PBE+D3(BJ) gives NbW3Se8 (Imm2) (+3% shear, axes [001] and [010]) (remark: doubtful) an electronic density of states near the Fermi level (within about 0.4 eV) of 0.265 states/eV per atom.